Calculations on the reaction Al-O + HCl → Al-Cl + H-O of one molecule with one Al-O bond in Al2SiO5 (amorphous) (for cleavage of one 1.92 Å bond selected for a low transition-state energy, where the attacked Al has 5 O neighbors and the departing O has 3 Al neighbors, with angles of 124° and 127° to the bond at that O) with transition-state theory on r²SCAN+rVV10 (remark: not checked against measurements; a learned potential made the glass; may be several orders of magnitude too high; the search is unsure in glasses with a metal; no tunnelling or back reaction) yield a common logarithm of the rate constant in s⁻¹ at T = 25 °C, given a molecule neighboring the bond of 7.1 and a log10 of the reaction rate per bond in s⁻¹ at 25 °C, in equilibrium with the gas at 1 bar of 7.1.
With r²SCAN ΔSCF on r²SCAN+rVV10 geometries, we obtain for a Cl atom (in C2H6ClSi; bonded to Si; accepting an H bond from O) of reacted SiMe2Cl2 (split into C2H6ClSi (on O) and Cl (on Hf)) on amorphous HfO2 with a surface OH density of 6.7 nm⁻² (adsorbate coverage of 0.84 per nm²) (remark: not checked against measurements; one small patch, and a learned potential made the glass; other products may be lower) a core-level Cl 2p3/2 binding-energy shift (relative to Cl bonded to Si in gaseous SiMe2Cl2) of -1.54 eV, an initial-state part of the Cl 2p3/2 shift (relative to Cl bonded to Si in gaseous SiMe2Cl2) of -0.67 eV and a final-state (screening) part of the Cl 2p3/2 shift (relative to Cl bonded to Si in gaseous SiMe2Cl2) of -0.87 eV.
With rev-vdW-DF2, we obtain for the reaction Al(iPr-amd)(CH3)2* → Al(iPr-amd)(CH3)* + CH3* on Al-terminated NiAl(100) (iPr-amd: N,N'-diisopropylacetamidinate) (remark: this method puts whole depositions too far uphill) a ΔE_rxn (species adsorbed separately) of -0.80 eV.
With PBEsol, we obtain for the band of the symmetric C-H stretch of CH3 bonded to O (2 modes per cell) at the reacting site after the step O-Hf(OMe)3* → O-HfH(OMe)2* + H2C=O (earlier: Hf(OMe)4 monomer binds at O-H and loses OMe as MeOH) on OH-terminated α-cristobalite SiO2(101) with 4.9 single Si-OH groups per nm² (cell area 1.6 nm²) (remark: such values missed their lab check in r2SCAN+rVV10; another conformer than in r2SCAN+rVV10; the product may have lower forms) a harmonic vibrational frequency (intensity-weighted average) of 2924 cm⁻¹.
With r²SCAN+rVV10 with HSE06 band edges, we obtain for F_Se in orthorhombic Sb2Se3 (4c Wyckoff site, 3 Sb neighbors, mean distance 2.87 Å) (remark: this method missed its lab check on levels) a 0–0 transition energy for hole capture starting from charge state -1 of 0.98 eV.
With HSE06, we obtain for Ni_i in ordered In0.5Al0.5P (space group P-4m2) (remark: a lower state may be missing; less sure for a partly filled d or f shell; this method missed its lab check) a donor level (0/+) above E_v of 1.05 eV and a donor ionization energy (0/+) of 1.22 eV.
Calculations on V_Si close to the interface of amorphous SiO2 deposited on amorphous InGaZnO4 (1.8 Å into the a-SiO2 from interface 1) with HISS (remark: one site in one model; shallow levels aren't counted; includes a wider rearrangement of the stack) yield a thermodynamically stable charge state with E_F at the valence band maximum of amorphous InGaZnO4 of 2 e and a defect charge state with the Fermi level at the conduction band edge of amorphous InGaZnO4 of -4 e.
With optB88-vdW//rev-vdW-DF2, we obtain for the reaction Pt(CH3)3(Cp)* + O* → Pt(CH3)3* + cyclo[CH(O)CHCHCHCH]* on Pt(111) (remark: this method puts whole depositions too far uphill) a ΔE_rxn (species adsorbed separately) of -2.21 eV.
With HSE06 on r²SCAN geometries, we obtain for an In atom (bonded to 6 O at 2.09 to 2.28 Å) in amorphous indium gallium zinc oxide with an atomic ratio of In:Ga:Zn = 3:2:1 (non-defective cell, melt-quench realization 3) (remark: such values missed their lab check, which had only other elements; a learned potential made the glass; the sign means little, as η is near 1) a quadrupole coupling constant C_Q of ¹¹⁵In of 102 MHz.
With r²SCAN ΔSCF on r²SCAN+rVV10 geometries, we obtain for a surface N atom (bonded to 3 Si; 2.0 Å below the adsorbate-free surface's top heavy atom; one of 2 alike) beside intact adsorbed CO on bare (10-10) β-Si3N4 (adsorbate coverage of 0.76 per nm²) (remark: its lab check passed, but had no case like this; a bond of the surface opens) a N 1s BE (vs. E_vac of the adsorbate-free surface, one-point calibration to experiment) of 403.33 eV, a N 1s core-level shift with respect to the substrate line of -0.18 eV, an initial-state contribution to the substrate-referenced nitrogen 1s binding-energy shift of -0.03 eV and a final-state component of the N 1s CLS (referenced to the substrate line) of -0.15 eV.
Calculations on an In atom (with a share of the trapped electrons; neighbours O at 2.15, 2.17, 2.25 and 2.30 Å; nearest metal Ga at 2.76 Å; 2.13 Å from the defect) at an O vacancy with one H 3.9 Å away (charge -1; as H on metal; the missing O was bonded to 2 Ga and 1 Zn; the metals nearest to the vacant site are Ga at 1.3 Å, Ga at 2.1 Å, In at 2.1 Å, Ga at 3.3 Å and Ga at 3.4 Å) in amorphous indium gallium zinc oxide with an atomic ratio of In:Ga:Zn = 1:2:1 with LAK ΔSCF on r²SCAN geometries (remark: not checked against measurements; a learned potential made the glass; metals trap two of the electrons, and in HSE06 such forms are almost never as stable as charge +1; without the cell's charged background, about 0.2 eV higher per unit of positive charge) yield a ΔE_B(In 3d) with respect to the pristine-film In average of -0.35 eV.
With r2SCAN, we obtain for a Mn_Ga-S_N pair in wurtzite GaN (space group P6_3mc) (lowest-energy structure taken separately for each charge) (remark: not checked against measurements) a minimum principal component of the elastic dipole tensor for q = 0 (positive = expansive) of 16.8 eV, a second-largest principal component of the elastic dipole tensor for charge state 0 (positive if the defect expands the lattice) of 19.1 eV and an elastic dipole tensor, max. principal value (q = 0, > 0 for expansion) of 19.7 eV.
With r²SCAN ΔSCF on r²SCAN+rVV10 geometries, we obtain for a surface Ni atom (bonded to 5 Si, and to 2 C of the adsorbate; 0.1 Å above the adsorbate-free surface's top heavy atom) beside reacted Pt(MeCp)Me3 (split into C2H6Pt (on Ni and Si), C6H7 (on Ni and Si) and CH3 (on Si)) on bare NiSi(010), in the setting Pnma, whose b is the shortest axis (coverage 0.89 per nm²) (remark: its lab check passed, but had no case like this; the thin slab distorts; the surface is metastable, as it has a lower form; its calibration, in a metal, may not carry over; other products may be lower) a binding energy of the Ni 2p3/2 photoemission line (zero at the Fermi level, calibrated using one measured line) of 852.82 eV.
Calculations on HCOO on the (100) surface of rhodium with rev-vdW-DF2 (remark: this method missed its lab check) yield a reaction energy to form it from the gases H2O, CH4 and H2 of 1.02 eV.
Calculations on Rh on Zr's site in HfZrO4 (space group P21) (an ordered alloy) with DD-RSH-CAM yield a minimum Rh–O interatomic distance in charge state 0 of 1.93 angstrom, a displacement of Rh from the lattice site in charge state 0 of 0.28 angstrom, a minimum Rh–O interatomic distance in charge state -1 of 1.99 angstrom, a displacement of Rh from the lattice site in charge state -1 of 0.35 angstrom, a minimum Rh–O interatomic distance in charge state -2 of 2.07 angstrom and a displacement of Rh from the lattice site in charge state -2 of 0.30 angstrom.
With optB88-vdW//rev-vdW-DF2, we obtain for chd adsorbed on Si/Ti-terminated Ti5Si3(0001) (chd: 1,3-cyclohexadiene) (remark: the same calculation in rev-vdW-DF2 missed its lab check on binding energies; the program warned about an electronic state) a harmonic free energy of adsorption at 10 Pa and 200 °C of -1.01 eV, a harmonic free energy of adsorption at 10 Pa and 300 °C of -0.72 eV and a harmonic free energy of adsorption at 10 Pa and 400 °C of -0.43 eV.
With r2SCAN, we obtain for a recoiling W atom in WS2 (2H stacking, CN = 6 (S), 150-atom cell, 0 K, cell parameters from r2SCAN+rVV10, launched about 3° from a bond line, towards the bonded atom, 3° off the nearest bond, 130° to c, miss distance 0.1 Å from the S atom 2.4 Å in front, one MD trajectory, 27.1 eV PKA) (remark: not checked against measurements) a stored energy of the relaxed damage of 14.67 eV.
Calculations on Pca2₁ ZrO2 with La on 6.25% and Nb on 6.25% of the cation sites (ε = -2% (biaxial), (001) film, Zr28La2Nb2O64 SQS supercell, uniform P reversal, oxygen moving across the cation planes via a Pbcm structure) with r²SCAN+rVV10 (remark: not checked against measurements) yield a polarization reversal barrier of 100.6 meV per formula unit, an E_reversed − E_initial (dopants fixed in place) of 1.3 meV per formula unit and a c-axis spontaneous polarization, half the polarization change on switching of 65.8 μC cm⁻².
With r2SCAN, we obtain for GaAlAs2 (P-4m2) with Mg on 12.5% of the Al sites (1.4×10²¹ cm⁻³) (ordered alloy, periodic array of neutral dopants, at the undoped r2SCAN lattice, no spin-orbit coupling) (remark: not checked against measurements) an E_V − E_F (undoped host with the same number of holes in jellium) of 0.285 eV.
Calculations on a shorted metal-ferroelectric-metal structure of Pca2_1 HfO2(001) with Mo(110) as top and bottom electrodes (8 cation planes thick, bcc Mo strained to fit the film, abrupt single-domain model, polarization counted from cubic fluorite, with 1/2 N added for each outermost cation at its top interface, at the top electrode) with LDA on r²SCAN+rVV10 geometries (remark: the same calculation in r2SCAN+rVV10 missed its lab check; includes any change in the interface's bonding) yield a change in electron barrier height on polarisation reversal (pointing away from the electrode minus towards it) of 0.07 eV.
With r²SCAN molecular dynamics, we obtain for one impact of a neutral 50 eV Ar atom on Si(100)-(2×1), with one Br on each dimer atom (incident at 55° from the normal, on a line that passes 1.80 Å from Br 2.1 Å above the top and 1.84 Å from Br 2.1 Å above the top, slab at 0 K, at the moment of the greatest force on the projectile) (remark: one trajectory, not a mean) a total force on the impinging particle of 39.8 eV/Å, an instantaneous distance of the projectile from the nearest silicon atom of 1.52 angstrom, a depth of the projectile relative to the highest host atom (positive below, negative above) of 1.27 angstrom and a kinetic energy E_kin of the bombarding particle of 18.69 eV.
With CCSD(T)//ωB97X-D3(BJ), we obtain for the gas-phase dissociative electron attachment e⁻ + SnH3(NEt2) → SnH3⁻ + NEt2 (remark: not checked against measurements) a thermochemical reaction threshold ΔE(0 K) of 0.73 eV.
With RPBE, we obtain for Mg ad-cluster of 4 atoms on Ir(111) (not reacted with the substrate) (remark: the same calculation in r2SCAN+rVV10 missed its lab check) an energy difference between heaped or upright and flat-lying structures (former minus latter) of 1.51 eV.
With PBEsol + Landauer transport, we obtain for Sc impurity at the bcc Mo Σ5 (210)[001] symmetric tilt GB (on Mo sites, solute coverage 1.13 atoms/nm²) (remark: the same calculation in r2SCAN missed its lab check on pure metals' clean boundaries; may not be converged) an impurity-induced excess boundary resistance (resistance × area) of 0.011 fΩ m², a RA product of 0.918 fΩ m², a R̄ of 53.5 % and a Landauer–Büttiker conductance per unit area of 0.5826 ×10¹⁵ S/m².